Q: What does WC give for rock-salt SiC [Fm-3m] (remark: doubtful: it includes the strain energy of another functional's geometry)?
A: The E − E_ZB is 688.5 meV atom⁻¹.

Q: What does rSCAN give for Cu5S3Se2 [R3m] (remark: doubtful: it includes the strain energy of another functional's geometry)?
A: The enthalpy of formation is -0.23 eV/atom.